Within r2SCAN+D4, LaBr3 [R-3] is found to have a magnetic moment of 0.00 μB per atom.
Within r²SCAN, NaTaTeO6 [P21] is found to have a formation energy of -2.06 eV per atom.